| compound | symmetry | system | functional | remark | ⁹¹Zr nuclear quadrupole coupling constant (NQCC) [MHz] |
|---|---|---|---|---|---|
| monoclinic ZrO2 | P21/c | Cl on O's site, charge 0, spin 1/2, on the O site with 3 Zr at a mean 2.09 Å, about C1 symmetry, nucleus: Zr with 7 O at 2.06 to 2.30 Å, 5.58 Å from the atom with the most spin | r2SCAN on HSE06 geometries | not checked against measurements | -25.4 |